Calculated properties

At the r²SCAN level, Co5Si2B in I4/mcm shows an enthalpy of formation of -0.29 eV atom⁻¹.